{"formula": "gas-phase dissociative electron attachment e⁻ + MgH(OiPr) → MgH⁻ + OiPr", "xc": "PBE0-D3(BJ)//ωB97X-D3(BJ)", "remark": "not checked against measurements", "thermochemical threshold E_th(0 K) [eV]": 3.15}
{"formula": "HfO₂:Ga,Ta (12.5 and 12.5 cat%, respectively) in the monoclinic P21/c phase", "case": "zero external stress, random alloy modelled by one Hf₂₄Ga₄Ta₄O₆₄ SQS", "xc": "HSE", "remark": "not checked against measurements", "smallest of the three pseudocubic lattice parameters [Å]": 5.080, "intermediate axis length of the pseudocubic unit cell [Å]": 5.091, "longest pseudocubic lattice parameter [Å]": 5.304}
{"formula": "isolated neutral Cs–Tl diatomic system", "case": "lowest-lying state found, central collision (b = 0), energy in the centre-of-mass frame", "xc": "scalar-relativistic Hartree-Fock", "remark": "not checked against measurements; lacks spin-orbit coupling, which matters here", "minimum approach distance at an energy of 1 eV [Å]": 2.770, "minimum approach distance at an energy of 3 eV [Å]": 2.441, "minimum approach distance at an energy of 10 eV [Å]": 2.043, "minimum approach distance at an energy of 30 eV [Å]": 1.686, "minimum approach distance at an energy of 100 eV [Å]": 1.336}
{"formula": "amorphous oxide with a metal composition of In:Ga:Zn = 1:1:4", "case": "In atom (with a share of the trapped electrons; neighbours O at 2.10, 2.18, 2.23 and 2.26 Å; nearest metal In at 2.79 Å; 2.48 Å from the defect) at interstitial H (charge -1; as a hydroxyl; nearest metals In at 2.5 Å, Zn at 2.7 Å, Zn at 2.7 Å, Zn at 2.7 Å and Zn at 2.7 Å)", "xc": "r²SCAN", "remark": "such values missed their lab check, which had only other elements; a learned potential made the glass; metals trap two of the electrons, and in HSE06 such forms are almost never as stable as charge +1; includes a lasting rearrangement of the glass", "¹¹⁵In quadrupolar coupling constant C_Q [MHz]": 165, "quadrupolar asymmetry parameter η_Q": 0.65}
{"formula": "loss of Cl⁺ from gas-phase MoCl₄I⁺ leaving neutral MoCl₃I", "xc": "ωB97M-V//ωB97X-D3(BJ)", "remark": "not checked against measurements; unsure, as CCSD(T) disagrees; a ground state's spin is unsure", "ΔE of dissociation at 0 K [eV]": 5.49}
{"formula": "Al", "sg": "Fm-3m", "case": "Pt on Al's site at the coherent twin boundary on (111)", "xc": "r2SCAN (VASP)", "remark": "this method missed its lab check", "change in fault energy per 1% of sites, estimated for a dilute random solid solution [mJ/m²]": 4.4}
{"formula": "dimerized Si(100) (2×1) with a monolayer of H, one on each dimer atom", "case": "S atom (in F2S; bonded to 2 F, and to 2 Si of the surface) of reacted SF4 (split into F2S (on Si) and 2 × F (on Si)), adsorbate coverage of 0.85 per nm²", "xc": "r2SCAN ΔSCF on r2SCAN+rVV10 geometries", "remark": "not checked against measurements; other products may be lower", "initial-state term of ΔE_B(S 2p3/2) relative to S attached to 4 F in SF₄ gas [eV]": -4.49}
{"formula": "cubic Y₂O₃", "case": "Sb dopant on an Y site, q = +2, Y site (6 × O, 2.28 Å)", "xc": "r²SCAN", "remark": "such values missed their lab check, which had only other elements", "initial-state E_B(defective) − E_B(pristine) for Y 3d, averaged over 6 atoms 3.5 Å from the defect center [eV]": 0.72, "initial-state E_B(defective) − E_B(pristine) for Y 3d, averaged over 3 atoms 4.0 Å from the defect center [eV]": 0.56}
{"formula": "zinc-blende InP", "sg": "F-43m", "case": "Bi on In's site, neutral, 1e20 defects/cm³", "xc": "HSE06 (partly with r2SCAN force constants) + T-matrix and Boltzmann transport", "remark": "the same calculation in r2SCAN missed its lab check; from a small supercell, whose images affect the defect strongly", "mean phonon scattering rate at 0.5 THz due solely to defect-induced IFC changes [ns⁻¹]": 0.25, "mean phonon scattering rate at 1 THz due solely to defect-induced IFC changes [ns⁻¹]": 6.6, "mean phonon scattering rate at 1.5 THz due solely to defect-induced IFC changes [ns⁻¹]": 83, "mean phonon scattering rate at 2 THz due solely to defect-induced IFC changes [ns⁻¹]": 52, "mean phonon scattering rate at 3 THz due solely to defect-induced IFC changes [ns⁻¹]": 16}
{"formula": "clean Si₀.₅Ge₀.₅(100)-p(2×2) with buckled dimers", "case": "Si2H6 adsorbed, in-plane cell area 1.22 nm²", "xc": "r2SCAN+rVV10", "remark": "not checked against measurements; one random arrangement of the alloy", "E_ads of the molecule (negative = bound) [eV]": -0.63}
{"formula": "AlN(0001), with three F for every four top Al atoms", "case": "etch step *AlF + HF(g) → *AlF-F + H (on 1 N) (HF splitting its H-F bond), site with four N–Al bonds (1.91, 1.91, 1.91, 1.91 Å) on one N in the starting structure, 1.00 nm² per cell", "xc": "RPBE//r2SCAN+rVV10", "remark": "not checked against measurements; a higher saddle may lie on the way; the polar slab has an unscreened field; the saddle covers only a later part of the step", "barrier height ΔE‡ above the adsorbed pre-reaction complex [eV]": 1.34, "energy of the transition state with respect to the infinitely separated reactants [eV]": 0.50}
{"formula": "gas-phase dissociative ionization e⁻ + GeMe3(O2CH) → GeMe3 + O2CH⁺ (rearranged) + 2 e⁻", "xc": "PBE0-D3(BJ)//ωB97X-D3(BJ)", "remark": "not checked against measurements", "thermochemical threshold E_th(0 K) [eV]": 12.02}
{"formula": "amorphous indium-gallium oxide (1:5 In:Ga)", "case": "O atom (bonded to 3 Ga; 3.36 Å from the defect) at interstitial H (charge -1; as H on metal; nearest metals Ga at 1.7 Å, In at 2.0 Å, Ga at 3.1 Å, Ga at 3.2 Å and Ga at 3.2 Å)", "xc": "HSE06 on r2SCAN geometries", "remark": "such values missed their lab check; a learned potential made the glass; usually not the lowest form at this charge; includes a lasting rearrangement of the glass", "NQCC C_Q for ¹⁷O [MHz]": 4.78}
{"formula": "bare Ge(100) in the p(2×2) buckled-dimer reconstruction", "case": "surface Ge atom (bonded to 3 Ge, and to O of the adsorbate; 0.5 Å below the adsorbate-free surface's top heavy atom) beside intact adsorbed MoO2Cl2, adsorbate coverage of 0.78 per nm²", "xc": "r2SCAN ΔSCF on r2SCAN+rVV10 geometries", "remark": "its lab check passed, but had no case like this; a 3p hole stands in for the 3d one", "binding energy E_b of the germanium 3d5/2 level with respect to the vacuum level of the surface without adsorbates (calibrated to one measured line) [eV]": 34.19, "Ge 3d5/2 core-level shift with respect to the substrate line [eV]": 0.39, "initial-state component of the Ge 3d5/2 binding energy shift with respect to the substrate line [eV]": 0.30, "relaxation contribution to the Ge 3d5/2 chemical shift with respect to the substrate peak [eV]": 0.09}
{"formula": "clean NiSi(010) slab (Miller indices referred to the Pnma cell with b shortest)", "case": "Cl atom (bonded to Ti, and to Ni of the surface) of intact adsorbed TiCl4, adsorbate coverage of 0.89 per nm²", "xc": "r2SCAN+rVV10", "remark": "the thin slab distorts; the surface is metastable, as it has a lower form; may be in another magnetic state; at best metastable, as a reacted form is lower", "Cl–Ti bond length [Å]": 2.35, "adsorbate–surface Cl–Ni bond length [Å]": 2.28, "z coordinate relative to the highest non-hydrogen atom of the slab without adsorbate [Å]": 2.4}
{"formula": "gas-phase reaction between NbBr₅ and SiF₂ yielding the insertion product Nb(SiBrF₂)Br₄", "xc": "collision theory for hard spheres 5 Å across", "remark": "not checked against measurements; no saddle was found, and the real rate may be far lower; may be far slower at low pressure", "common logarithm of an upper bound on the second-order rate coefficient in cm³ molecule⁻¹ s⁻¹ at 100 °C in the infinite-pressure limit": -9.5, "common logarithm of an upper bound on the second-order rate coefficient in cm³ molecule⁻¹ s⁻¹ at 200 °C in the infinite-pressure limit": -9.5, "common logarithm of an upper bound on the second-order rate coefficient in cm³ molecule⁻¹ s⁻¹ at 300 °C in the infinite-pressure limit": -9.4, "common logarithm of an upper bound on the second-order rate coefficient in cm³ molecule⁻¹ s⁻¹ at 400 °C in the infinite-pressure limit": -9.4}
{"formula": "a-TiO₂ slab with 4.1 surface OH per nm²", "case": "H2O adsorbed on a full inhibitor layer of 3-hexyne (bound by hexyne + H* → C6H11*; 2.7 per nm²), 1.46 nm² periodic slab, gas held at 10 Pa", "xc": "transition-state theory on r2SCAN+rVV10", "remark": "this method missed its lab check on layers' densities and losses; one patch of a glass that a learned potential made", "log10 of the equilibrium fractional coverage of the molecular (non-dissociated) precursor state at 250 °C, ignoring its reactions": -4.0}
{"formula": "amorphous oxide with a metal composition of In:Ga:Zn = 3:1:1", "case": "13 O atoms (those within 4 Å of the defect) at an O vacancy holding one H (charge +1; as H on metal; the missing O was bonded to 2 In and 2 Zn; nearest metals Zn at 1.8 Å, In at 2.2 Å, Zn at 2.6 Å, In at 3.1 Å and Ga at 3.1 Å)", "xc": "r²SCAN", "remark": "not checked against measurements; a learned potential made the glass; without the cell's charged background, about 0.2 eV higher per unit of positive charge", "mean initial-state ΔE_B(O 1s) relative to the same atoms with no defect [eV]": 0.10}
{"formula": "removal of one fluorine atom from an isolated HfF₄(C₂H₄) molecule to leave HfF₃(C₂H₄)", "xc": "B2GP-PLYP-D3(BJ)//ωB97X-D3(BJ)", "remark": "not checked against measurements", "D_0 [eV]": 6.13}
{"formula": "isolated neutral Nb–Ru diatomic system", "case": "unrestricted formalism, lowest electronic state obtained", "xc": "scalar-relativistic MP2", "remark": "less sure, as one determinant describes the pair poorly; unlike r2SCAN's", "number of spin-up minus spin-down electrons with the atoms 2 Å apart": 3}
{"formula": "1.56 at.% Al-substituted Si (Fd-3m, impurity density 7.7×10²⁰ cm⁻³)", "case": "periodic dopants in the neutral charge state, lattice vectors of the r2SCAN-relaxed undoped host, spin-orbit effects omitted", "xc": "LAK on r2SCAN geometries", "remark": "not checked against measurements", "doping-induced valence band edge shift (aligned at the host cores) [eV]": 0.132, "unfolded spectral weight of the valence band maximum [%]": 93, "Al-projected weight of the valence-band edge [%]": 3.6, "dopant-induced CB edge shift (host-core reference) [eV]": 0.056, "conduction-band-edge spectral weight after doping [%]": 99, "aluminum character of the conduction band edge [%]": 0.9}
{"formula": "Mo (110), bare", "case": "reaction MoO2Cl2 → MoO2Cl* + Cl* at a full inhibitor layer of trichloro(propyl)silane (bound by Si(nPr)Cl3 → SiC3H7* + 3 Cl*; 2.0 per nm²), in-plane cell area 1.54 nm²", "xc": "optB88-vdW//r2SCAN+rVV10", "remark": "not checked against measurements; the inhibitors move aside, over an unknown barrier; the top may be a constrained point on the way into the layer", "energy of the transition state with respect to the separated reactants [eV]": -0.78}
{"formula": "Si–O bond cleavage in SiH₃–OSiH₃ (HSQ cluster model) by HF₂⁻ in aqueous solution", "case": "extra explicit waters: 3, etchant: 1 M, mechanism: associative", "xc": "ωB97M-V/SMD//B3LYP-D4", "remark": "this method missed its lab check", "gas-phase electronic energy component of the Gibbs free energy of activation at 25 °C [kJ/mol]": -29.2, "continuum solvation correction ΔΔG_solv to the free-energy barrier at 25 °C [kJ/mol]": 36.2, "ΔZPVE term in ΔG‡ (25 °C) [kJ/mol]": 5.3, "thermal enthalpy contribution to ΔG‡ at 25 °C [kJ/mol]": -0.1, "entropic barrier −TΔS‡ at 25 °C [kJ/mol]": 48.3}
{"formula": "amorphous SiO₂ surface with OH at an areal density of 4.1 nm⁻²", "case": "N atom (bonded to 2 C and Hf; one of 3 alike) of intact adsorbed Hf(NEtMe)4, adsorbate coverage of 0.69 per nm²", "xc": "r2SCAN ΔSCF on r2SCAN+rVV10 geometries", "remark": "not checked against measurements; one small patch, and a learned potential made the glass; the surface is metastable, as it has a lower form; at best metastable, as a reacted form is lower", "binding-energy offset of the N 1s photoemission line from that of N bonded to one Hf and 2 C in Hf(NMeEt)4 gas [eV]": 0.26, "N 1s initial-state shift vs. N bonded to 2 C and Hf in TEMAHf vapor [eV]": 0.82, "relaxation contribution to the N 1s chemical shift, referenced to N bonded to 2 C and one Hf in the free Hf(NEtMe)4 molecule [eV]": -0.56}